At the LDA level, the manganese cobalt silicide MnCoSi (space group Pnma, #62) shows a net magnetic moment of 1.0 μB per atom.

According to LDA (VWN), a sheet of CrSCl (two layers, parallel, Cl over Cl) has a net magnetic moment of 1.0 μB per atom.